Crystal; Case; Method; Minimum P-Rh distance from the solute [Å]; Bader charge of the phosphorus solute [e]; V_Vor(P solute) [Å^3]
P segregated at the Σ9 (114)[1-10] symmetric tilt grain boundary in fcc Rh; preferred segregation site, areal solute density 1/1.23 nm⁻²; DFT (r2SCAN); 2.29; 0.11; 13.2